Within transition-state theory on r2SCAN+rVV10, the reaction O-H* + Zr(NMe2)4 → O-Zr(NMe2)3* + HNMe2 (with further changes of bonds; Zr(NMe2)4 = tetrakis(dimethylamido)zirconium) on amorphous SiO2 with 4.1 OH per nm² (1.45 nm² cell, gas at 10 Pa) (remark: this method missed its lab check on sticking probabilities; an upper limit; no saddle was found; one patch of a glass that a learned potential made; other bonds change too; the slab has a lower form) is found to have a lg(r_net / s⁻¹) per site, competing pathways excluded, T = 150 °C of 4.2, a lg(r_net / s⁻¹) per site, competing pathways excluded, T = 250 °C of 4.1, a lg(r_net / s⁻¹) per site, competing pathways excluded, T = 350 °C of 4.1 and a lg(r_net / s⁻¹) per site, competing pathways excluded, T = 450 °C of 4.1.
Within transition-state theory on r2SCAN+rVV10, the reaction MoCl5 → MoCl4* + Cl* at a full inhibitor layer of bis(dimethylamino)dimethylsilane (bound by SiMe2(NMe2)2 → SiC4H12N* + C2H6N*; 1.3 per nm²) on W (110), bare (1.48 nm² cell, gas at 10 Pa) (remark: not checked against measurements; an unconfirmed saddle; the adsorbed precursor is ionized, so this holds only at about one per cell; the inhibitors move aside, over an unknown barrier; with estimated vibrations) is found to have a lg(r_net / s⁻¹) per site, competing pathways excluded, T = 250 °C of 4.1, a lg(r_net / s⁻¹) per site, competing pathways excluded, T = 400 °C of 4.1 and a lg(r_net / s⁻¹) per site, competing pathways excluded, T = 550 °C of 4.0.
Within transition-state theory on ωB97M-V//r2SCAN+rVV10, the reaction CH3O3S* + H2 → MeSO3H + H* at a full inhibitor layer of methanesulfonic acid (bound by MeSO3H + OH* → CH3SO3* + H2O; 3.6 per nm²) on amorphous Al2O3 with 7.2 OH/nm² (1.11 nm² cell, gas at 10 Pa) (remark: r2SCAN+rVV10 missed its lab check on layers' densities and losses; a lower path may exist; one patch of a glass that a learned potential made; the loss may only thin the layer; the reference surface relaxed to a lower form; the slab has a lower form) is found to have a lg(r_net / s⁻¹) per site, competing pathways excluded, T = 150 °C of -25.5, a lg(r_net / s⁻¹) per site, competing pathways excluded, T = 250 °C of -19.2, a lg(r_net / s⁻¹) per site, competing pathways excluded, T = 350 °C of -15.2 and a lg(r_net / s⁻¹) per site, competing pathways excluded, T = 450 °C of -12.5.
Within transition-state theory on rev-vdW-DF2//r2SCAN+rVV10, the reaction Hf(NEtMe)4 → C12H31HfN4* + H* (by C-H scission; Hf(NEtMe)4 = tetrakis(ethylmethylamido)hafnium) at a full inhibitor layer of 3-hexyne (bound by hexyne → C6H9* + ½ H2; 3.2 per nm²) on bare Ru(0001) (1.57 nm² cell, gas at 10 Pa) (remark: not checked against measurements; assumes that the H is carried off; with estimated vibrations) is found to have a lg(r_net / s⁻¹) per site, competing pathways excluded, T = 150 °C of -22.7, a lg(r_net / s⁻¹) per site, competing pathways excluded, T = 250 °C of -19.7 and a lg(r_net / s⁻¹) per site, competing pathways excluded, T = 350 °C of -17.6.
Within transition-state theory on optB88-vdW//r2SCAN+rVV10, the reaction N-H* + RuCpEt(CO)2 → N-RuEt(CO)2* + CpH (RuCpEt(CO)2 = dicarbonyl(cyclopentadienyl)(ethyl)ruthenium) at a full inhibitor layer of acetylacetone (enol) (bound by Hacac + NH2* → C5H7O2* + NH3; 3.4 per nm²), less one molecule per cell, on a-Si3N4 surface bearing 4.3 NH2 groups and 4.3 NH groups per nm² (1.16 nm² cell, gas at 10 Pa) (remark: not checked against measurements; an unconfirmed saddle; its edge-sharing tetrahedra may be unusually reactive; one patch of a glass that a learned potential made; the separated products may be too high; the slab has a lower form; with estimated vibrations) is found to have a lg(r_net / s⁻¹) per site, competing pathways excluded, T = 150 °C of -18.6, a lg(r_net / s⁻¹) per site, competing pathways excluded, T = 250 °C of -15.4 and a lg(r_net / s⁻¹) per site, competing pathways excluded, T = 350 °C of -13.2.
The reaction O-H* + HfCp(NMe2)3 → O-Hf(C5H5)(NMe2)2* + HNMe2 (HfCp(NMe2)3 = (cyclopentadienyl)tris(dimethylamido)hafnium) at a full inhibitor layer of ethanethiol (bound by EtSH + OH* → C2H5S* + H2O; 3.3 per nm²) on amorphous HfO2 with 6.7 OH per nm² (1.19 nm² cell, gas at 10 Pa) was studied in transition-state theory on optB88-vdW//r2SCAN+rVV10 (remark: not checked against measurements; a surface atom is drawn up, over an unknown barrier; an unconfirmed saddle; one patch of a glass that a learned potential made; with estimated vibrations), where its lg(r_net / s⁻¹) per site, competing pathways excluded, T = 150 °C equals -1.9, its lg(r_net / s⁻¹) per site, competing pathways excluded, T = 250 °C equals -2.4 and its lg(r_net / s⁻¹) per site, competing pathways excluded, T = 350 °C equals -2.7.
The reaction Hf(NMe2)4 → HfC6H18N3* + C2H6N* (Hf(NMe2)4 = tetrakis(dimethylamido)hafnium) on Mo(110), with half a layer of O in threefold hollows (2×1) (1.12 nm² cell, gas at 10 Pa) was studied in transition-state theory on rev-vdW-DF2//r2SCAN+rVV10 (remark: this method missed its lab check on sticking probabilities; no saddle was found; the adsorbed molecule has a nearly broken bond; the product can fall back, so it assumes a further step that takes 1 s), where its lg(r_net / s⁻¹) per site, competing pathways excluded, T = 150 °C equals 4.1, its lg(r_net / s⁻¹) per site, competing pathways excluded, T = 250 °C equals 4.1, its lg(r_net / s⁻¹) per site, competing pathways excluded, T = 350 °C equals 2.1 and its lg(r_net / s⁻¹) per site, competing pathways excluded, T = 450 °C equals -1.0.